Simulation summary

KRbLi2Te2 [P4mm, no. 99] was studied in optB88-vdW (remark: doubtful), where its hole mass (harmonic mean over directions) equals 0.744 m_e.

Within PBEsol, Cs2MgZnAg2S4 [C222, no. 21] (remark: doubtful) is found to have a hole mass (harmonic mean over directions) of 0.704 m_e.

Be4SbAsN6 [Cm, no. 8] was studied in WC, where its hole mass (harmonic mean over directions) equals 0.690 m_e.

Bi2VSbO8 [I-4, no. 82] was studied in PBEsol, where its hole mass (harmonic mean over directions) equals 1.218 m_e and its highest zone-centre vibration of the computed cell equals 773.6 cm⁻¹.

Cs4N6BrCl [Cmmm, no. 65] was studied in r²SCAN (remark: doubtful), where its hole mass (harmonic mean over directions) equals 3.012 m_e.

SnGe3Se8 [C2, no. 5] was studied in LDA, where its hole mass (harmonic mean over directions) equals 0.461 m_e.

ZnCd4SeSTe3 [Cm, no. 8] was studied in r²SCAN, where its hole mass (harmonic mean over directions) equals 0.447 m_e and its energy of mixing from ZnCd4Se2Te3 and ZnCd4S2Te3 in the Cm structure equals 4.931 meV/atom.

MgHg2SeTe2 [Cm, no. 8] was studied in r²SCAN, where its hole mass (harmonic mean over directions) equals 0.133 m_e.

Cs3RbNa2As2 [P3m1] was studied in PBEsol, where its hole mass (harmonic mean over directions) equals 2.308 m_e, its shear modulus (Hill average) equals 7.37 GPa, its Young's modulus (Hill average) equals 18.38 GPa, its highest zone-centre vibration of the computed cell equals 146.7 cm⁻¹, its energy of mixing from Rb2NaAs and Cs2NaAs in the P63/mmc structure equals 3.038 meV/atom and its Poisson's ratio (Hill average) equals 0.247.

Within HSE06, Cs3K3TeS2Se3 [R3, no. 146] is found to have a hole mass (harmonic mean over directions) of 3.041 m_e and an energy of mixing from CsKTeSe and CsKSSe in the P3m1 structure of 5.177 meV/atom.

Within r²SCAN, Mg2CdHgTe2Se2 [P1] is found to have a hole mass (harmonic mean over directions) of 0.337 m_e, a shear modulus (Hill average) of 14.86 GPa, a Young's modulus (Hill average) of 40.05 GPa, an energy of mixing from Mg2CdHgTe4 and Mg2CdHgSe4 in the I-4 structure of 7.303 meV/atom, a Poisson's ratio (Hill average) of 0.348 and a longitudinal speed of sound in a polycrystal of 3.499 km/s.

Within LDA, BaPbSrCaTe4 [P2/m, no. 10] is found to have a hole mass (harmonic mean over directions) of 0.528 m_e.

Within PBEsol, magnesium zirconium trioxide [Pnma, no. 62] is found to have a hole mass (harmonic mean over directions) of 0.854 m_e.

Within r2SCAN+D3(BJ)-ATM, a sheet of ZrSSe [Pmn21] (1 layer) is found to have a hole mass (harmonic mean over directions) of 0.235 m_e.

Within vdW-DF-cx, Cs2HfBr4ClI [I4mm] is found to have a hole mass (harmonic mean over directions) of 0.809 m_e and an energy of mixing from Cs2HfBr5I and Cs2HfCl5I in the I4mm structure of 2.445 meV/atom.

Within LAK, TlHgInBr5Cl [P1, no. 1] is found to have a hole mass (harmonic mean over directions) of 0.959 m_e.